Simulation summary

At the r²SCAN shifted to the HSE06 gap level, Na8Cu5O10 (Cm) shows a n at 589 nm of 2.40.